Computed values

| crystal | space group | functional | volume per atom [A^3/atom] |
|---|---|---|---|
| K2TlAlS4 | I-4, tetragonal | r²SCAN | 27.5 |
| DyTl4 | Cmmm, orthorhombic | r²SCAN | 27.1 |
| LiInSiSe4 | P2221, orthorhombic | r2SCAN+rVV10 | 25.9 |
| germanium dichloride | Pnma, orthorhombic | r2SCAN+rVV10 | 25.1 |